Crystal & Case & Functional & Remark & Result \\
\hline
a-SiO$_2$ with 4.1 surface OH sites per nm² & etch step (*O)SiF3 + H2S(g) → *OH + SiF3(SH)(g) (H2S breaking the last Si-O back bond; once the site has reacted with 2 HF), initial d(Si-F) = 1.56, 1.57, 1.57 Å and d(Si-O) = 1.60 Å at the reacting Si, 1.60 Å bond broken, cell area 1.45 nm² & RPBE//r²SCAN+rVV10 & r2SCAN+rVV10 missed its lab check on barriers; one patch of a glass that a learned potential made; one site of one small amorphous model; the surface is metastable, as it has a lower form & activation barrier (from the adsorbed state) 1.61 eV; transition-state energy (relative to the separated reactants) 1.49 eV; reverse barrier (from the adsorbed products) 0.90 eV \\
bare Si(100) slab with p(2×2) buckled dimer rows & etch step CH3Cl(g) → CH3 (on 1 Si) + Cl (on 1 Si) (CH3Cl breaking its C-Cl bond), 1.18 nm² surface cell & r²SCAN+rVV10 & not checked against measurements & activation barrier (from the adsorbed state) 0.15 eV; transition-state energy (relative to the separated reactants) -0.53 eV; reverse barrier 2.78 eV \\